formula  case  functional  remark  shift in Si 2p3/2 core ionisation energy relative to silicon attached to 2 F in SiF$_{2}$ gas [eV]
bare Si(100) p(2×2) surface with tilted dimers  Si atom (bonded to 2 F, and to 2 Si of the surface) of intact adsorbed SiF2, adsorbed at a surface density of 0.85 × 10¹⁴ per cm²  PBEsol ΔSCF on r2SCAN+rVV10 geometries  not checked against measurements  -3.76